Calculations on a (1 1 0)-oriented surface of orthorhombic tridymite (SiO2) in C222_1 (film 13.1 angstroms in thickness) with HSE06@PBE yield an ionization potential of 7.89 eV. Experiment gives SiO2 (amorphous) an ionisation energy of 9.4 eV. With DFT-PBEsol, we obtain for the (100) surface of GaAl2AsSb2 in Imm2 (6.4 Å film) an ionization potential of 5.02 eV. Calculations on rhombohedral ordered Mg0.75Zn0.25O(11-20) in R-3m (film 4.5 angstroms in thickness) with r²SCAN+D4 yield an ionization potential of 4.47 eV. With DFT-r2SCAN, we obtain for a sheet of ScCl3 an ionization potential of 8.57 eV. With DFT-PBE, we obtain for a (11-20) film of CaAl2Si2 (~8 Å thick) an ionization potential of 3.92 eV. Calculations on the (11-20) surface of α-LiGaO2 in R-3m (4.4 Å film) with DFT-PBE yield an ionization potential of 5.46 eV. With HSE06@PBE, we obtain for the (100) surface of GeSiN2O in P21 (9.6 Å film) an ionization potential of 7.73 eV. Calculations on the (11-20) surface of ScGaN2 in P3m1 (10.2 Å film) with DFT-PBE yield an ionization potential of 4.36 eV.